DFT results

Calculations on Ga3AlPAs3 (space group Pmm2) (+1.5% uniaxial strain along [010], other dimensions held) with DD-r2SCANH yield a calculated band gap of 1.75 eV.
With revTPSS, we obtain for SnTaNbS4O2 (space group Cm) (remark: doubtful: it includes the strain energy of another functional's geometry) a ΔE_f of -1.24 eV/atom.
Calculations on HfRh2Zn (space group Pmmm) (on the lattice of TaRh2Zn) with DFT-r2SCAN yield an electrical resistivity at 300 K of 7.8 μΩ-cm.
Calculations on TaAg3Zn2 (space group P4/mmm) with r2SCAN+SOC yield a volume per atom of 16.1 Å³ per atom.